DFT results

Formula  Space group  Theory  Result
rhombohedral BaTeCl₆  R-3  HSE  theoretical E_g^dir 3.66 eV
rhombohedral K₃BN₂  R-3c  r²SCAN  theoretical E_g^dir 2.32 eV
orthorhombic KBeBr₃  Immm  HSE  theoretical E_g^dir 5.49 eV
rhombohedral phosphorus sesquisulfide  R3m  HSE  theoretical E_g^dir 3.67 eV
BaAuH  P-6m2  HSE  theoretical E_g^dir 2.75 eV
orthorhombic thallium calcium chloride  Pnma  HSE  theoretical E_g^dir 5.42 eV; theoretical band gap with SOC 5.04 eV
monoclinic BaHgBO₃  C2/m  HSE06+D3  theoretical E_g^dir 3.98 eV; ρ_calc 6.32 g cm⁻³; E_compound − E_competing phases 56 meV per atom
NaCl-type lithium hydride  -  HSE  theoretical E_g^dir 3.97 eV